## Co2CrGaO6 (space group R3, #146), +1.6% biaxial strain in the (0001) plane
WC results
highest spin magnetic moment among all atomic sites: 2.471 μ_B